DFT results

GaAl3P4 [P-43m], Mo on Al's site, an ordered alloy; hybrid DFT (HSE06); minimum Mo–P interatomic distance in charge state +1 2.37 Å; Mo off-site displacement, q = +1 0.01 Å; minimum Mo–P interatomic distance in charge state 0 2.37 Å; Mo off-site displacement, q = 0 0.00 Å; minimum Mo–P interatomic distance in charge state -1 2.36 Å; Mo off-site displacement, q = -1 0.01 Å